Crystal  Space group  System  Theory  MLIP ordering energy (MLIP-relaxed cells, no DFT relaxation) [meV atom⁻¹]
Os5Zr4Sc  R-3m  pair: Sc Zr  a learned potential, in random cells that it relaxed and DFT didn't  2
Ga2In7Ni9  P6/mmm  pair: Ga In  a learned potential, in random cells that it relaxed and DFT didn't  -7
Sr2YN2  P-3m1  pair: Sr Y  a learned potential, in random cells that it relaxed and DFT didn't  84
ordered Ge0.75Si0.25O2  Cmmm  pair: Ge Si  a learned potential, in random cells that it relaxed and DFT didn't  2
RhRu2LaB2  Cmmm  pair: Rh Ru  a learned potential, in random cells that it relaxed and DFT didn't  2
ordered MgHf0.5Zr1.5N3  C2/m  pair: Mg Zr  a learned potential, in random cells that it relaxed and DFT didn't  -14
Ag2PdLi2  R-3m  pair: Ag Pd  a learned potential, in random cells that it relaxed and DFT didn't  19